Computed values

Within r2SCAN+U, PtNiDy2O6 (#14) (temperature: 300) is found to have a relative weight of four-phonon processes in the scattering of heat-conducting phonons at 300 K (r2SCAN+U Boltzmann transport) of 14.0 % and a phonon mean free path at 50% cumulative lattice thermal conductivity at 300 K (BTE, r2SCAN+U) of 40.6 nm.
chalcopyrite SnMgP2 (gap: HSE06, wavelength: 589, thickness: 500) was studied in r²SCAN, where its calculated Kane energy parameter of the lowest vertical band-to-band transition equals 3.70 eV.
Nb4TaSr2O9 (#123) was studied in r²SCAN, where its photon-energy span of the optically clear window above the lowest-lying plasmon mode equals 0.00 eV, its width of the hyperbolic energy window equals 0.49 eV, its C*ab equals 21, its lightness index L* equals 67, its CIELAB a* equals -12 and its b* component in CIE L*a*b* color space equals 18.
Si2Te (#13) was studied in HSE06 with spin-orbit coupling, where its HSE06 band gap including spin–orbit coupling equals 0.20 eV, its signed inversion gap at the HSE06 level (positive if normal, negative if inverted) equals 1.31 eV and its topological energy gap from the HSE06 hybrid functional equals 0.00 eV.